Simulation summary

formula & space group & system & functional & remark & result \\
\hline
an O vacancy near the interface of amorphous SiO2 on amorphous InGaZnO4 & - & 0.7 Å into the amorphous InGaZnO4 from interface 2, at a site bonded to 1 In + 1 Si + 1 Zn & HSE & one site in one model; one charge is only metastable; the glass itself may hold the carrier; a lower structure may be missing; this method missed its lab check & (+2/+1) charge transition level above the VBM of amorphous InGaZnO$_4$ 3.46 eV; thermodynamic transition level (+2/+1), energy below the conduction band minimum of amorphous InGaZnO$_4$ -0.84 eV; (+2/+1) charge transition level above the VBM of amorphous SiO$_2$ 4.62 eV; thermodynamic transition level (+2/+1), energy below the conduction band minimum of amorphous SiO$_2$ 2.85 eV; (+2/0) charge transition level above the VBM of amorphous InGaZnO$_4$ 3.21 eV; thermodynamic transition level (+2/0), energy below the conduction band minimum of amorphous InGaZnO$_4$ -0.59 eV \\
Li–Si pair (neutral atoms, isolated) & - & lowest-lying state found, central collision (b = 0), energy in the centre-of-mass frame & scalar-relativistic CCSD(T) & not checked against measurements & turning-point distance for a collision energy of 1000 eV 0.2049 Å; turning-point distance for a collision energy of 3000 eV 0.1073 Å \\
amorphous Ga$_2$O$_3$ & - & O atom (neighbours Ga at 1.82 Å (which has 4 O), Ga at 1.90 Å (4 O), Ga at 1.92 Å (5 O); 2.94 Å from the defect) at an O vacancy (charge +1; the missing O was bonded to 3 Ga; nearest metals Ga at 1.7 Å, Ga at 1.7 Å, Ga at 1.8 Å, Ga at 3.7 Å and Ga at 3.7 Å) & LAK on r²SCAN geometries & not checked against measurements; a learned potential made the glass; this form is never the stable one in HSE06 & ¹⁷O isotropic hfcc -74.0 MHz; principal ¹⁷O HFCC (smallest in magnitude) -61.0 MHz; ¹⁷O hyperfine tensor eigenvalue of second-largest magnitude -61.0 MHz; principal ¹⁷O hyperfine coupling constant of largest magnitude -101 MHz \\
CH$_2$CC_ads on molybdenum (110) & - & - & rev-vdW-DF2 & - & net adsorbate charge (Bader partitioning of the electron density) -1.36 e; ΔWF on adsorption, 1.12 nm² per adsorbate -0.08 eV; highest-frequency harmonic mode of the adsorbate 3070 cm-1 \\
Ta2N & P-3m1 & randomly placed Mo atoms on Ta sites, 12.1 per 100 lattice sites, or 18% of the Ta sites, atoms at rest, averaged over directions & PBEsol + Kubo-Greenwood & not checked against measurements; a cell changed shape, which a film might not allow & residual electrical resistivity 42.6 μΩ cm; residual resistivity per unit defect concentration 3.5 μΩ cm per % of sites \\
F-terminated Si$_{0.5}$Ge$_{0.5}$(100)-(2×1) surface with one F per dimer atom & - & etch step (*Ge)SiF3 → *GeF + SiF2(g) (SiF2 leaving; once the site has reacted with 2 F2), initial Si site coordination: 3 F at 1.56/1.59/1.59 Å + 1 Ge at 2.36 Å, A$_{cell}$ = 1.22 nm² & r²SCAN+rVV10 & one random arrangement of the alloy; other bonds change too; the saddle covers only part of the step; the saddle may be that of another motion & zero-point correction to the activation barrier -0.07 eV \\
single Na atom on freestanding monolayer 1H-WSe$_2$ with a V_W defect & - & - & rev-vdW-DF2 on r²SCAN+rVV10 geometries & not checked against measurements; leaving the opening costs more & barrier to cross the sheet from its most stable binding site 1.16 eV \\
reaction SO$_3$(g) + e⁻ → SO$_2$⁺(g) + O(g) + 2e⁻ & - & - & PBE0-D3(BJ)//ωB97X-D3(BJ) & not checked against measurements & 0 K thermochemical threshold energy 15.77 eV \\
amorphous InGaZnO4 (cooled at 270 K/ps) & - & O atom (neighbours Zn at 1.89 Å (which has 4 O), Zn at 1.97 Å (5 O), In at 2.09 Å (6 O)), defect-free, quenched sample 2, 1 eV broadening, energy scale calibrated to ZnO's measured peak & LAK with a full core hole on r²SCAN geometries & not checked against measurements; a learned potential made the glass & O K-edge σ$_{abs}$ at peak 1 of 3 0.81 Mb; absolute height of the 2nd of 3 peaks in the oxygen K-edge absorption spectrum 0.89 Mb; O K-edge absorption cross section at the 3rd of 3 peaks 0.39 Mb \\
EtCpH adsorbed on Ru/Si-terminated CsCl-type RuSi(110) & - & EtCpH: 1-ethylcyclopentadiene & rev-vdW-DF2 & - & change in zero-point energy upon adsorption 0.02 eV; net adsorbate charge (Bader partitioning of the electron density) -0.22 e; ΔWF on adsorption, 0.97 nm² per adsorbate -1.11 eV; highest-frequency harmonic mode of the adsorbate 3092 cm-1 \\
interstitial Sr in a-SiCN:H with 39 at.% H & - & charge q = 0, average of all cells & PBEsol on r²SCAN geometries & not checked against measurements; the glass is a bond-switching model; a lower path may be missing & ΔE‡ for 10 Å migration from the lowest-energy site 2.55 eV \\
interstitial C near the interface of SiO2 on the polar faces of 4H-SiC & - & 1.0 Å into the amorphous SiO2 from interface 1, the Si face, (0001), of 4H-SiC against SiO2, bonded to 1 H + 1 O + 1 Si at charge +2, bonded to 1 O + 3 Si at charge -2 & HSE & one site in one model; shallow levels aren't counted; the defect moves or rebonds away from this site & equilibrium charge state for E$_F$ = E$_{VBM}$ of 4H-SiC 2 e; equilibrium defect charge with E$_F$ aligned to the bottom of the conduction band of 4H-SiC 0.00 e \\